Simulation summary

Task: estimate the PET-OMAD-S+D3(BJ) (machine-learned potential) result for the neutral Cd self-interstitial (Cd_i) in ordered Cd0.25Zn0.75S0.5Se0.5 in P-4m2, tetragonal (32-atom supercell, referenced to the pure elements).
Answer: formation energy 3.13 eV

Q: What does PBEsol give for a neutral vacancy on the Al sublattice (V_Al) in BaAgAlH6 in F-43m, cubic (36-atom supercell, referenced to the pure elements)?
A: The formation energy is 2.26 eV.

Task: estimate the AM05 result for the neutral Zr self-interstitial (Zr_i) in Zr4CO in Pnc2, orthorhombic (24-atom supercell, referenced to the pure elements) (remark: doubtful: it includes the strain energy of another functional's geometry).
Answer: formation energy 4.47 eV

Q: What does LDA give for a neutral vacancy on the Al sublattice (V_Al) in Ca6Al2O in C2/m, monoclinic (36-atom supercell, referenced to the pure elements) (remark: doubtful: it includes the strain energy of another functional's geometry)?
A: The formation energy is 1.13 eV.

Task: estimate the AM05 result for a neutral vacancy on the Ge sublattice (V_Ge) (site 2 of 3) in La2NiAu3Ge4 in P-4m2, tetragonal (30-atom supercell, referenced to the pure elements) (remark: doubtful: it includes the strain energy of another functional's geometry).
Answer: formation energy 0.88 eV

Task: estimate the r2SCAN result for a neutral Ru-on-Ge antisite in Zr4Ru7Ge6 in Im-3m (34-atom cell, from the pure elements).
Answer: formation energy 1.67 eV

Q: What does AM05 give for the neutral Te self-interstitial (Te_i) in ordered Hg0.2Zn0.8S0.6Te0.4 in Cm, monoclinic (30-atom supercell, referenced to the pure elements) (remark: doubtful: it includes the strain energy of another functional's geometry)?
A: The formation energy is 2.41 eV.

Q: What does PET-OMat-S (machine-learned potential) give for a neutral vacancy on the Ag sublattice (V_Ag) (11-fold site) in TiAg2Cu3Al4 in Cm, monoclinic (30-atom supercell, referenced to the pure elements)?
A: The formation energy is 0.55 eV.

Q: What does r2SCAN give for a neutral vacancy on the Hf sublattice (V_Hf) in Hf2InC MAX phase (32-atom supercell, referenced to the pure elements)?
A: The formation energy is 5.28 eV.

Q: What does r2SCAN-L give for a neutral vacancy on the Hf sublattice (V_Hf) (3-fold site) in Hf4C3S in R-3m, rhombohedral (32-atom supercell, referenced to the pure elements) (remark: doubtful: it includes the strain energy of another functional's geometry)?
A: The formation energy is 2.59 eV.

Q: What does MACE-MPA-0 (machine-learned potential) give for a neutral vacancy on the Zr sublattice (V_Zr) (site 2 of 2) in Zr2TiMoC4 in R3m, rhombohedral (32-atom supercell, referenced to the pure elements)?
A: The formation energy is 6.64 eV.

Q: What does PET-OMat-S (machine-learned potential) give for a neutral Ag antisite on the Pd site (Ag_Pd) (site 2 of 5) in MnPd14Ag in P4/mmm, tetragonal (32-atom supercell, referenced to the pure elements)?
A: The formation energy is -0.16 eV.

Q: What does SevenNet-0+D3(BJ) (machine-learned potential) give for the neutral Ba self-interstitial (Ba_i) in NaBa3NbO6 in R-3c, rhombohedral (44-atom supercell, referenced to the pure elements)?
A: The formation energy is 2.15 eV.

Task: estimate the PET-OMat-S (machine-learned potential) result for a neutral vacancy on the Ag sublattice (V_Ag) (next to 7 Ag, 2 Au and 2 Sn) in Au3Ag7Sn in P3m1, trigonal (33-atom supercell, referenced to the pure elements).
Answer: formation energy 0.44 eV

Q: What does PBEsol give for a neutral interstitial He atom (He_i) in MnAu2 in Pnma, orthorhombic (Au-rich limit, 24-atom supercell)?
A: The formation energy is 3.18 eV.

Q: What does HSE06 give for a neutral vacancy on the Nb sublattice (V_Nb) in PtNb2S4Se2 in C2/m, monoclinic (27-atom supercell, referenced to the pure elements) (remark: doubtful: it includes the strain energy of another functional's geometry)?
A: The formation energy is 6.86 eV.

Task: estimate the PBEsol result for a neutral interstitial H atom (H_i) in TiNb2Al2 in P4/mbm, tetragonal (30-atom supercell, referenced to the pure elements).
Answer: formation energy -1.13 eV

Task: estimate the PET-OMat-S (machine-learned potential) result for a neutral vacancy on the Mn sublattice (V_Mn) in Mn2ZnC in P63/mmc, hexagonal (32-atom supercell, referenced to the pure elements).
Answer: formation energy 1.82 eV

Task: estimate the r2SCAN+rVV10 result for the neutral Mg self-interstitial (Mg_i) in Mg4As3 in I-43d, cubic (Mg-rich limit, 56-atom supercell) (remark: doubtful: it includes the strain energy of another functional's geometry).
Answer: formation energy 0.11 eV

Task: estimate the r2SCAN result for a neutral Pt antisite on the Mg site (Pt_Mg) in MgPt3 in I4/mmm, tetragonal (Mg-rich limit, 32-atom supercell).
Answer: formation energy 3.07 eV

Q: What does PBEsol give for a neutral Mo-on-Ta antisite in a sheet of TaMoSe4 (36-atom cell, from the pure elements)?
A: The formation energy is 0.27 eV.

Task: estimate the PBEsol result for a neutral C interstitial in TaIrSi in Pnma (24-atom cell, from the pure elements).
Answer: formation energy 1.91 eV

Task: estimate the PET-OMAD-S (machine-learned potential) result for a neutral Pb vacancy in Pb2GeBr6 in P-31m (27-atom cell, from the pure elements) (remark: doubtful: it includes the strain energy of another functional's geometry).
Answer: formation energy 2.91 eV

Q: What does r2SCAN give for a neutral vacancy on the Te sublattice (V_Te) (site 1 of 3) in ordered Mg0.25Cd0.75Se0.25Te0.75 in Pmm2, orthorhombic (32-atom supercell, referenced to the pure elements)?
A: The formation energy is 2.88 eV.